Calculated properties

| compound | space group | case | method | result |
|---|---|---|---|---|
| Pt2NiCuAl6 | P3m1, no. 156 | Zn dopant on an Al site (Zn_Al) (next to 3 Cu and 3 Pt), 1-in-24 replacement | r2SCAN+SOC | substitutional energy 0.47 eV |
| MgBe3C4N8 | I222, no. 23 | - | HSE06 | calculated band gap 5.14 eV |